Mo1 S1 Te1 [P6₃mc, no. 186], 2D form, 2-layer | GGA-PBEsol | vacuum work function: 3.4 eV
Bi1 In7 [P6̄m2, no. 187], neutral In vacancy (V_In) (site 3 of 3), supercell of 24 atoms | r²SCAN | DOS within ~0.4 eV of E_F: 0.507 states/eV per atom
Ta, (111) film, about 13 Å thick | LDA | DOS within ~0.2 eV of E_F: 1.234 states/eV per atom
Al6 Mo1 Ti1 [C2/m, no. 12], neutral Mo on the Al site (Mo_Al) (next to 8 Al, 2 Mo and 2 Ti), supercell of 24 atoms | GGA-PBEsol | DOS within ~0.4 eV of E_F: 0.424 states/eV per atom
As1 I1 Ni2 [P6̄m2, no. 187], (112̄0) facet, 7.5-Å-thick slab | GGA-PBE | vacuum work function: 4.6 eV
MgSiO₃ (magnesium metasilicate) [C2/m, no. 12], (001) facet, 16.5-Å-thick slab | GGA-PBEsol | specific surface energy: 1.6 J m⁻²
O4 Ti1 W1 [I4̄m2, no. 119] | LDA | elastic stiffness coefficient c33: 270.5 GPa | elastic stiffness coefficient c44: 60.98 GPa | VRH Poisson's ratio: 0.264 | longitudinal sound speed in the polycrystalline material: 6.868 km/s | transverse sound velocity v_t of the polycrystalline aggregate: 3.890 km/s | Θ_D (elastic): 586.5 K
NaS (sodium disulfide) [P31m, no. 157], neutral native Na interstitial (Naᵢ), supercell of 36 atoms | rSCAN | maximum local spin moment: 0.051 μ_B
ordered LiTa₀.₅Nb₀.₅O₃ [R3̄, no. 148] | SevenNet-0 (machine-learned potential) | mean atomic volume: 11 Å³/atom
Mn2 Sn1 W1 [Fm3̄m, no. 225], Ti substitutional on W (Ti_W), 25% Ti substitution | GGA-PBEsol | total spin moment m_s of the cell: 0.000 μ_B | maximum local spin moment: 0.000 μ_B
ordered Hg₀.₅Zn₀.₅Te [R3m, no. 160], (112̄0) facet, 6.7-Å-thick slab | LDA | specific surface energy: 0.3 J m⁻²
Pt1 S2 Se2 Ti1 [P3̄m1, no. 164], Ga substitutional on Pt (Ga_Pt), substituted fraction x = 1/4 | vdW-DF-C09 (remark: doubtful: it includes the strain energy of another functional's geometry) | energy of substitution: -0.3 eV
Au1 Mg3 [P6₃/mmc, no. 194], (0001) facet, 4.3-Å-thick slab | PET-MAD-S 1.6 (machine-learned potential) | specific surface energy: 0.9 J m⁻²
LiAuF6 [R-3], Ni substituting for Au, 1 in 4 | HSE06 | theoretical maximum gap around the Fermi energy: 1.483 eV | theoretical ε(lowest unoccupied) − ε(highest occupied): 1.309 eV | total spin moment m_s of the cell: 1 μ_B | maximum local spin moment: 0.737 μ_B
θ-aluminum oxide [C2/m, no. 12], neutral Al vacancy (V_Al) (4-fold site), supercell of 30 atoms, under aluminum-rich conditions | GGA-PBEsol | defect formation enthalpy ΔH_f: 12.4 eV
C2 Si1 V1 [P3m1, no. 156], neutral Si on the C site (Si_C) (next to 4 V), supercell of 32 atoms | r²SCAN | average outward movement of the atoms coordinating the defect site: 0.334 Å | maximum displacement of a host atom from its unrelaxed position: 0.702 Å
Ba1 S1 Se1 [Cc, no. 9], (010) facet, 9.6-Å-thick slab | HSE06@PBE | theoretical energy band gap: 2.3 eV
tetragonal spinel trimanganese tetraoxide, S substitutional on O (S_O), substituted fraction x = 1/16 | RPBE (remark: not the ground state) | total spin moment m_s of the cell: 51.98 μ_B | maximum local spin moment: 4.552 μ_B
InTe [C2/m], (010) surface, 8.8 Å film | PW91 (remark: doubtful: it includes the strain energy of another functional's geometry) | specific surface energy: 0.1 J m⁻²
SiO₂ (silica) [P1, no. 1], B substitutional on Si (B_Si) (site 4 of 4), substituted fraction x = 1/8 | HSE06@PBE | theoretical maximum gap around the Fermi energy: 5.181 eV | theoretical ε(lowest unoccupied) − ε(highest occupied): 2.148 eV | total spin moment m_s of the cell: 1 μ_B | maximum local spin moment: 0.277 μ_B [experimental value: undoped SiO2 (phase not stated): band gap 9.0 eV (indirect)]
Ga2 Pt1 [I4/mmm, no. 139], Pb substitutional on Ga (Pb_Ga), doped at 1 in 16, biaxially strained by -0.8% in the (001) plane | GGA-PBE | energy of substitution: 1.2 eV
PtPd3Ni2Si3 [Amm2], neutral Pd vacancy (site 2 of 2), 36-atom cell, from the pure elements | MACE-MPA-0 (machine-learned potential) | defect formation enthalpy ΔH_f: 1.6 eV
ferroelectric lithium tantalate, (112̄0) facet, 7.7-Å-thick slab | GGA-PBEsol | nearest-neighbor distance averaged over all atoms: 1.904 Å | film thickness (nucleus to nucleus): 7.612 Å | closest atom–atom distance: 1.794 Å
thallium(I) fluoride-I, 2D form, 1 layer thick | rev-vdW-DF2 | energy of cleavage: 0.2 J m⁻²